DFT results

| Formula | Case | Functional | Remark | Result |
|---|---|---|---|---|
| H/Ge(100)-(2×1) at 1 ML coverage (one H on each dimerized Ge) | band of the Ge-H stretch of GeH bonded to three Ge (4 modes per cell) at the reacting site after the step Ge-H* + Hf(NEtMe)4 → Ge-Hf(NEtMe)3* + HNEtMe, lateral cell size 1.3 nm² | PBEsol | the product may have lower forms | mean bond length ⟨r⟩ of the stretching bonds 1.554 Å |
| clean Si(001)-2×1 | band of the Si-H stretch of SiH bonded to three Si (one mode per cell) at the reacting site after the step GeH4(g) → GeH3* + H* (at the two atoms of one dimer (bare Si and bare Si)), 2.4 nm² cell | r²SCAN+rVV10 | the product may have lower forms | mean bond length ⟨r⟩ of the stretching bonds 1.492 Å; Cartesian harmonic force constant k coupling the two atoms along their bond 16.1 eV/Å² |
| α-cristobalite SiO2(101) with OSi(CH3)3 and OH surface densities of 2.4 and 2.4 nm⁻², respectively | band of the antisymmetric Si-O stretch of O bonded to two Si (the lower in wavenumber of 2 such; 3 modes per cell), lateral cell size 1.6 nm² | r²SCAN+rVV10 | one of several forms of this termination | mean bond length ⟨r⟩ of the stretching bonds 1.626 Å; Cartesian harmonic force constant k coupling the two atoms along their bond 25.6 eV/Å² |
| β-Si3N4(0001) with 6.0 NH2 and 6.0 NH per nm² | band of the N-N stretch of NH2 bonded to N (mixed with the skeletal bend at Mo bonded to four F and two N; one mode per cell) at the reacting site after the step N-MoF5* + N2H4 → N-MoF4(NHNH2)* + HF (earlier: MoF6 binds at N-H and loses F as HF; one surface proton had also moved), 1.5 nm² cell | r²SCAN+rVV10 | the product may have lower forms | mean bond length ⟨r⟩ of the stretching bonds 1.379 Å; Cartesian harmonic force constant k coupling the two atoms along their bond 26.5 eV/Å²; relative contribution of the named vibration to the band 51 % |
| OH-covered monoclinic HfO2(-111) (2.3 terminal OH nm⁻², 2.3 bridging OH nm⁻²) | band of the Hf-Cl stretch of Cl bonded to Hf (mixed with the skeletal bend at Hf bonded to three Cl and three O; skeletal bend at Hf bonded to Cl and six O; one mode per cell) at the reacting site after the step O-H* + HfCl4 → O-HfCl3* + HCl, lateral cell size 1.3 nm² | rev-vdW-DF2 | the product may have lower forms | mean bond length ⟨r⟩ of the stretching bonds 2.356 Å |